First-principles data

Task: estimate the r2SCAN meta-GGA result for Sc4Ir2PdGa (R-3m, no. 166).
Answer: computed bandgap 0.0 eV